First-principles data

* the aqueous cleavage of the Ta-O bond of TaO(OH)2-OTaO(OH)2 (a cluster model of Ta2O5) by acetic acid, 3 further explicit waters, etchant at 1 mol/L, a path on which the metal first binds the new group: ωB97M-V/C-PCM//B3LYP-D4 (remark: this method missed its lab check; the change with temperature is unreliable; the metal has fewer neighbors than in many solids, so may react far more easily than its film; the metal may hold too few waters; ωB97M-V's barriers on metals are below measured ones; forms with a further bridge, which can be much lower, were left out) log10 of the Eyring rate per bond in s⁻¹ (80 °C, 1 mol/L of etchant) 2.5
* a-InZnO (In:Zn = 1:2), In atom (neighbours O at 2.07, 2.15, 2.17, 2.17 and 2.24 Å; nearest metal Zn at 2.85 Å; 4.38 Å from the defect) at an O vacancy with one H 2.0 Å away (charge 0; as H on metal; the missing O was bonded to 2 In and 2 Zn; the metals nearest to the vacant site are Zn at 1.9 Å, In at 2.0 Å, In at 2.2 Å, Zn at 3.0 Å and Zn at 3.3 Å): HSE06 on r2SCAN geometries (remark: a learned potential made the glass; it may ionize in a larger cell; this form is never the stable one in HSE06) net s spin on the atom (in its PAW sphere) 0.001 electrons, net p spin on the atom (in its PAW sphere) 0.000 electrons, net d spin on the atom (in its PAW sphere) 0.000 electrons
* reactant-side complex in the gas-phase protolytic ligand exchange PtCl2(CO)2 + (CH3)2NNH2 → Pt(CH3N(CH3)NH)Cl(CO)2 + HCl, multiplicity: singlet: ωB97X-D3(BJ) Pt-Cl distance (bond that the reaction breaks) 2.31 Å, Pt-Cl Mayer bond order (bond that the reaction breaks) 0.76, H-N distance (bond that the reaction breaks) 1.02 Å, H-N Mayer bond order (bond that the reaction breaks) 0.98, Pt-N distance (bond that the reaction forms) 2.78 Å, Pt-N Mayer bond order (bond that the reaction forms) 0.00
* beta-Si$_{3}$N$_{4}$, Mg at the Si position adjacent to P at the Si position (Mg$_\text{Si}$–P$_\text{Si}$), charge 0, spin 1/2, about C1 symmetry, nucleus: Si with 4 N at 1.72 to 1.74 Å, 1.74 Å from the atom with the most spin, mean of 2 alike: DFT-HSE06 net spin on the atom (in its Voronoi cell) 0.004 electrons, net s spin on the atom (in its PAW sphere) -0.003 electrons, net p spin on the atom (in its PAW sphere) -0.007 electrons, net d spin on the atom (in its PAW sphere) 0.007 electrons
* Y/H co-substituted polar orthorhombic HfO$_{2}$, Y at 3.12% of the cation sublattice and H at 1.56% of the anion sublattice, zero stress, single Hf$_{31}$YO$_{63}$H SQS, single domain, axis 1 ∥ long axis, axis 3 ∥ P (fluorite reference): r2SCAN+rVV10 (remark: not checked against measurements) piezoelectric constant e33 -1.37 C/m², piezoelectric constant e31 -1.50 C/m², piezoelectric constant e32 -1.42 C/m², piezoelectric constant e15 -0.21 C/m², piezoelectric constant e24 0.61 C/m²
* a-InGaO (In:Ga = 1:1), O atom (of a hydroxyl; neighbours Ga at 1.87 Å (which has 4 O), In at 2.16 Å (5 O); H at 0.996 Å; 1.0 Å from the defect) at interstitial H (charge +1; as a hydroxyl; nearest metals Ga at 2.3 Å, Ga at 2.5 Å, In at 2.7 Å, In at 2.8 Å and Ga at 3.3 Å): DFT-r2SCAN (remark: not checked against measurements; a learned potential made the glass; includes a lasting rearrangement of the glass; without the cell's charged background, about 0.2 eV higher per unit of positive charge; with the core hole its sign may differ) initial-state O 1s binding-energy shift (relative to its element's mean in the defect-free film) 0.78 eV, initial-state O 1s binding-energy shift (relative to the same atom without the defect) 0.63 eV
* zinc-blende GaAs (No. 216), B at the Ga position adjacent to O at the As position (B$_\text{Ga}$–O$_\text{As}$), charge 0, spin 1/2, about C3v symmetry, nucleus: As with 1 B at 2.06 Å and 3 Ga at 2.47 to 2.49 Å, 2.06 Å from the atom with the most spin, mean of 3 alike: DFT-HSE06 (remark: this charge is never the stable one; the isotropic part lacks core polarization; in a test radical the isotropic part was over 25% off the all-electron value) isotropic ⁷⁵As hyperfine coupling a -37.8 MHz, axial ⁷⁵As hyperfine coupling b (A∥ = a + 2b) 4.14 MHz
* a-InZnO (In:Zn = 2:1), Zn atom (bonded to 4 O at 1.94 to 1.99 Å), sample 3, generated by quenching, no defect introduced: DFT-r2SCAN (remark: such values missed their lab check; a learned potential made the glass) quadrupole coupling C_Q of ⁶⁷Zn -8.7 MHz, field-gradient asymmetry η 0.59
* ZrSiO$_{4}$ (No. 141), P at the Si position (P$_\text{Si}$), defect charge -1, Cs point symmetry: PBEsol at r2SCAN's lattice mean distance from P to 3 O neighbours (for the defect's P) 1.592 Å
* zinc blende AlN co-doped with 12.5% Be and 12.5% Sn on the cation sites, fully relaxed, single Al$_{36}$Be$_{6}$Sn$_{6}$N$_{48}$ SQS: r2SCAN+rVV10 mean Bader charge of Al 2.49 e, mean Bader charge of Sn 1.99 e, mean Bader charge of Be 1.73 e, mean Bader charge of N -2.33 e
* wurtzite GaN (No. 186), Fe at the Ga position adjacent to a Be interstitial defect (Fe$_\text{Ga}$–Be$_\text{i}$), global-minimum configuration found for each charge state: DD-r2SCAN (remark: not checked against measurements) lowest principal value of the elastic dipole (positive if it expands the crystal) (charge +1, Fermi level at the valence band top) 7.8 eV, middle principal value of the elastic dipole (positive if it expands the crystal) (charge +1, Fermi level at the valence band top) 8.2 eV, highest principal value of the elastic dipole (positive if it expands the crystal) (charge +1, Fermi level at the valence band top) 12.4 eV
* 2×1-reconstructed Si(001) surface with its top layer of Ge, otherwise clean, reaction SiHCl* → SiH* + Cl* (decomposition of an adsorbed fragment; the group's Cl moves to a surface Ge atom that is two bonds from its site) bridging the two atoms of one dimer (Ge and Ge), slab area 2.36 nm² per cell: RPBE//r2SCAN+rVV10 (remark: not checked against measurements; other bonds change too) reaction energy 0.54 eV
* adsorbate-free Si(111) (2×2) surface with adatoms and rest atoms, surface Si atom (bonded to 3 Si, and to Cl of the adsorbate; 0.3 Å above the adsorbate-free surface's top heavy atom) beside reacted BCl3 (split into BCl2 (on Si) and Cl (on Si)), coverage = 0.65/nm2: HSE06 ΔSCF on r2SCAN+rVV10 geometries (remark: its lab check passed, but had no case like this; the real surface's full reconstruction is left out; other products may be lower) core-level Si 2p3/2 binding energy (from the vacuum level of the adsorbate-free surface, calibrated to one measured line) 105.35 eV, core-level Si 2p3/2 binding-energy shift (relative to the substrate's own line) 1.24 eV
* non-crystalline W$_{72}$N$_{18}$O$_{10}$, melt-quenched, frozen ions: r2SCAN + Kubo-Greenwood on PBEsol geometries (remark: this method missed its lab check on glasses; a learned potential made the glass) residual resistivity 182 μΩ cm
* reaction MoCp2Cl2* + Si* → MoCp2Cl* + SiCl* on Mo(110): harmonic transition-state theory on optB88-vdW//rev-vdW-DF2 (remark: the same calculation in rev-vdW-DF2 missed its lab check on barriers; an adsorbate's ring lies on the surface, and has nearly left its metal; the barrier may be too low, as DFT didn't follow the whole path; the barrier may be far too high, as the path may not begin at the reactant's lowest pose) log10 of the backward rate constant in s⁻¹ (300 °C, per site at unit coverages) -18.5
* zinc blende AlN with C on 4.17% of the anion sites and O on 4.17% of the anion sites, unstrained Al$_{48}$C$_{2}$N$_{44}$O$_{2}$ supercell: r2SCAN+rVV10 volume per cation site 20.92 Å³
* dissociation of adsorbed SiCl$_{4}$ into adsorbed SiCl$_{3}$ and adsorbed Cl on the Si-terminated (110) surface of Mo$_{3}$Si precovered with 4.4 Cl per nm², cell cross-section 1.35 nm^2: harmonic transition-state theory on r2SCAN+rVV10//rev-vdW-DF2 (remark: the same calculation in rev-vdW-DF2 missed its lab check on clean surfaces' barriers; any barrier to entering the layer is left out; DFT didn't follow the whole path) log10 of the reaction probability per collision from the gas (300 °C, if the layer doesn't block it) -1.8
* cleavage of the Si–Ge bond by aqueous OH⁻ in the SiF$_{3}$-Ge(GeH$_{3}$)$_{3}$ cluster model of SiGe, 3 additional explicit water molecules, 1 M etchant, associative mechanism: LC-ωPBE-D3(BJ)/SMD//B3LYP-D4 (remark: this method missed its lab check; in ωB97M-V/SMD it lies below a neighboring minimum, so is no barrier from that side) Gibbs energy of the fifth transition state relative to the separated reactants (H transfer, 25 °C) -33.9 kJ/mol
* Si-terminated bare CoSi$_{2}$(111) surface (outermost trilayer Si-Co-Si), C atom (bonded to H and 2 C; one of 4 alike) of intact adsorbed HfCp(NMe2)3, coverage = 0.91/nm2: PBEsol ΔSCF on r2SCAN+rVV10 geometries (remark: its lab check passed, but had no case like this; partly dissociated, with a bond stretched by over 18%; the hole is probably overscreened in this small cell; a charge-transfer final state, so the main line may lie higher) core-level C 1s binding energy (from the Fermi level, calibrated to one measured line) 284.09 eV
* product complex for the gas-phase ligand-exchange reaction Pt(CH$_{2}$CHCH$_{2}$)$_{2}$ + GeH$_{4}$ → PtH(CH$_{2}$CHCH$_{2}$) + GeH$_{3}$CH$_{2}$CHCH$_{2}$, singlet spin state: ωB97M-V//ωB97X-D3(BJ) (remark: not checked against measurements) enthalpy at 298 K relative to the separated reactants -40.6 kJ/mol
* gas-phase ion-pair formation e⁻ + P(OH)(OiPr)2 → P(OH)(OiPr)⁺ + OiPr⁻ + e⁻: ωB97M-V//ωB97X-D3(BJ) (remark: not checked against measurements) thermochemical threshold energy at 0 K 8.72 eV
* a single Cu adatom at an A step (with a square microfacet) of Ag(111): transition-state theory on r2SCAN+rVV10 (remark: this method missed its lab check on barriers) rate per path of descending the step by a hop (25 °C) 4400 s⁻¹, rate per path of descending the step by a hop (100 °C) 250000 s⁻¹, rate per path of descending the step by a hop (250 °C) 2.4e+07 s⁻¹, rate per path of descending the step by a hop (400 °C) 3.1e+08 s⁻¹
* rutile TiO2 (P42/mnm), Ni on Ti's site, charge +2, spin 1, about Cs symmetry, nucleus: Ti with 6 O at 1.81 to 2.20 Å, 2.2 Å from the atom with the most spin: r2SCAN on HSE06 geometries (remark: not checked against measurements; a lower, rearranged state exists; the ground state is unsure; the sign means little, as η is near 1) quadrupole coupling eQVzz/h of ⁴⁷Ti -27.3 MHz
* AlSc (No. 221), S hopping between interstitial positions, P_S$_{2}$ = 1 bar, hypothetical dilute solution with compound formation suppressed: RPBE + harmonic transition-state theory on rescaled r2SCAN geometries and vibrations (remark: not checked against measurements; the whole cell distorts at a saddle, so it may depend much on the cell's size; beyond the dilute limit, so only a formal value) log10 of the permeability in atoms/(m s) (100 °C) 13.4, log10 of the permeability in atoms/(m s) (400 °C) 15.3, log10 of the permeability in atoms/(m s) (800 °C) 16.3
* a-InGaZnO (In:Ga:Zn = 3:1:1), O atom (bonded to 2 In, 1 Ga and 1 Zn; 2.62 Å from the defect) at an O vacancy (charge +2; the missing O was bonded to 2 In and 2 Zn; nearest metals Zn at 2.2 Å, In at 2.5 Å, Zn at 2.6 Å, In at 2.7 Å and Zn at 3.6 Å): DFT-r2SCAN (remark: not checked against measurements; a learned potential made the glass; without the cell's charged background, about 0.2 eV higher per unit of positive charge; with the core hole its sign may differ) initial-state O 1s binding-energy shift (relative to its element's mean in the defect-free film) 0.54 eV, initial-state O 1s binding-energy shift (relative to the same atom without the defect) 0.44 eV
* the reaction N2H4* → 2 NH2* on Ir(111) precovered with 7.8 Cl per nm², 1.03 nm² cell: optB88-vdW//rev-vdW-DF2 (remark: the same calculation in rev-vdW-DF2 missed its lab check on clean surfaces' barriers; the layer rearranges into a higher form than its reference, and a lower one may exist; the search may have missed a lower arrangement of the layer; the saddle is mainly another motion than the bond's breaking) activation barrier from the adsorbed reactant 1.07 eV, reverse activation barrier from the separately adsorbed products 0.72 eV
* decomposition COOH* → CO* + OH* on θ-CuAl$_{2}$(101) with Al/Cu termination: harmonic transition-state theory on RPBE//rev-vdW-DF2 (remark: the saddle is mainly another motion than the bond's breaking) log10 of the forward rate constant in s⁻¹ (200 °C) 7.2, log10 of the forward rate constant in s⁻¹ (300 °C) 8.3, log10 of the forward rate constant in s⁻¹ (400 °C) 9.1, log10 of the backward rate constant in s⁻¹ (300 °C, per site at unit coverages) 5.3
* zinc-blende BP (No. 216), C interstitial defect (C$_\text{i}$), 1 × 10²⁰ neutral defects per cubic centimeter: r2SCAN + T-matrix and Boltzmann transport (remark: this method missed its lab check) mean phonon-defect scattering rate (1.5 THz) 0.44 ns⁻¹, mean phonon-defect scattering rate (2 THz) 1.6 ns⁻¹, mean phonon-defect scattering rate (3 THz) 12 ns⁻¹, mean phonon-defect scattering rate (4 THz) 83 ns⁻¹, mean phonon-defect scattering rate (6 THz) 230 ns⁻¹, mean phonon-defect scattering rate (8 THz) 130 ns⁻¹
* 4H-SiC, N at the C position adjacent to a Si vacancy defect (N$_\text{C}$–Vac$_\text{Si}$), on a hexagonal C lattice site and a quasi-cubic Si lattice site, total spin moment 1 μB in the 0 charge state and 2 μB in the -1 charge state: DFT-HSE06 (remark: may be a broken-symmetry spin state) mass-weighted displacement ΔQ between the charge states (0/-1) 0.69 amu^½ Å, largest displacement of an atom between the charge states (0/-1) 0.07 Å
* hydroxylated monoclinic HfO$_{2}$(001) surface (7.6 bridging OH/nm²), O atom (bonded to C) of intact adsorbed CO, coverage = 0.95/nm2: r2SCAN ΔSCF on r2SCAN+rVV10 geometries (remark: its lab check passed, but had no case like this) initial-state part of the O 1s shift (relative to the substrate's own line) 3.73 eV
* O vacancy with added H and OH near the interface of SiO2 on Si0.75Ge0.25(001) strained to Si, within Si$_{0.75}$Ge$_{0.25}$, 0.3 Å from interface no. 1: HISS (remark: one site in one model; a lower structure may be missing; not checked against measurements) passivation reaction energy (negative if exothermic) exchanging atoms with H2 molecules and O2 molecules (Fermi level at mid-gap of Si0.75Ge0.25) -4.10 eV, passivation reaction energy (negative if exothermic) from H2O (Fermi level at mid-gap of Si0.75Ge0.25) -1.35 eV
* ordered Hf$_{0.5}$Zr$_{0.5}$O$_{2}$ (No. 7), Y at the Zr position adjacent to a H interstitial defect (Y$_\text{Zr}$–H$_\text{i}$), polar orthorhombic phase, Hf and Zr in alternate (001) planes, charge -1, spin 1/2, about C1 symmetry, nucleus: Zr with 7 O at 2.11 to 2.28 Å and 1 H at 2.50 Å, with the most spin: r2SCAN on HSE06 geometries (remark: not checked against measurements; this charge is never the stable one) quadrupole coupling eQVzz/h of ⁹¹Zr 26.9 MHz